First-principles data

| compound | method | remark | energy of dissociation at 0 K [eV] |
|---|---|---|---|
| the gas-phase dissociation PMe2(NEt2)⁺ → PMe2 + NEt2⁺ (rearranged) | ωB97M-V//ωB97X-D3(BJ) | not checked against measurements | 1.01 |
| the gas-phase dissociation GaH(NEtMe)⁺ → Ga(NEtMe) + H⁺ | ωB97M-V//ωB97X-D3(BJ) | not checked against measurements | 8.46 |